First-principles data

We ran DFT (r2SCAN) on CaHfN2 (space group R-3m) and found that its κ_lat along the a axis at 300 K from the phonon Boltzmann equation in r2SCAN is 16.83 W/mK, its lattice contribution to the thermal conductivity along b at 300 K (Boltzmann transport, r2SCAN meta-GGA) is 16.83 W/mK, its κL,c(300 K) from DFT (r2SCAN) + phonon BTE is 10.29 W/mK, its cutoff MFP giving half of the total lattice thermal conductivity at 300 K by the BTE with the r2SCAN meta-GGA is 29.4 nm, its directionally averaged lattice thermal conductivity κl at 300 K for a monoisotopic composition (Peierls–Boltzmann equation, r2SCAN) is 14.97 W/mK and its r2SCAN BTE 4ph share of heat-carrying phonon scattering at T = 300 K is 7.9 %.
We ran r2SCAN+rVV10 on AgGaSe4Zn2 (space group Cm) and found that its bulk modulus B is 60 GPa.
We ran DFT (r2SCAN) on Al2Co (space group Fd-3m) and found that its average volume per atom is 13.0 Å³/atom.
We ran DFT (r2SCAN) on the (11-4) face of Ga2Mg7Pd2 (space group C2/m) and found that its work function Φ is 3.91 eV.
We ran r2SCAN+rVV10 on C2N4Si (space group Pn-3m) and found that its formation energy per atom is -0.21 eV atom⁻¹.
When Cd2STe (space group I-42d) is calculated with r2SCAN+rVV10, the bulk modulus B is 52 GPa.
When BaMgP2Sr (space group Cmc2_1) is calculated with AMSET without the carriers' screening of phonons (r2SCAN's bands fitted to HSE06's, with spin-orbit coupling), the AMSET-calculated electron mobility μe at 900 K is 9 cm² V⁻¹ s⁻¹, the AMSET power factor at 900 K and optimal electron doping is 9.2 μW/(cm K²), the Seebeck coefficient calculated with AMSET at 900 K and an electron concentration of 10¹⁹ cm⁻³ is -417 uV/K, the ZT at optimal n-type doping (T = 900 K, assumed κL) is 0.52, the electron mobility μe at 900 K along the second-highest-mobility axis (AMSET) is 6 cm² V⁻¹ s⁻¹ and the polar optical phonon scattering rate of electrons in the pure crystal at 900 K is 303.0 per ps.
We ran DFT (r2SCAN) on SrGeTeO6 (space group P312) and found that its formation energy per atom is -1.99 eV atom⁻¹.
When O6SnZr2 (space group P-31m) is calculated with hybrid DFT (HSE06), the theoretical energy gap is 3.98 eV.
When Ag2GeHgSe4 (space group I-42m) is calculated with r2SCANh, the theoretical energy gap is 0.50 eV.
When O6TiZr2 (space group Pbcn) is calculated with PBE0, the bandgap calculated with the PBE0 hybrid functional is 5.84 eV.
We ran hybrid DFT (HSE06) on Fe6GaTi5O18 (space group P1) and found that its ω_max(Γ) in HSE06 without LO-TO splitting is 742 1/cm, its Raman scattering efficiency of the strongest peak above 50 cm⁻¹ (HSE06) is 454.8 10⁻⁹ per cm and steradian, its total Raman dS/dΩ (HSE06, non-LO modes with ω > 50 cm⁻¹) is 4241.0 10⁻⁹ per cm and steradian, its HSE06 area fraction of the strongest peak in the Raman spectrum is 11 % and its position of the strongest Raman peak (HSE06) is 707 1/cm.